Calculations on ordered Rb₂Sn₀.₅Si₀.₅Se₃ (space group P1, no. 1) with r²SCAN+rVV10 yield an average Bader volume per Rb atom of 29.8 Å3, an average Bader volume per Sn atom of 21.6 Å3, an average Bader volume per Si atom of 8.8 Å3 and an average Bader volume per Se atom of 43.5 Å3.
With r²SCAN+rVV10, we obtain for C₁₆H₁₅NO₃ (space group P1̄, no. 2) an average Bader volume per C atom of 8.5 Å3, an average Bader volume per H atom of 6.3 Å3, an average Bader volume per O atom of 14.7 Å3 and an average Bader volume per N atom of 11.1 Å3.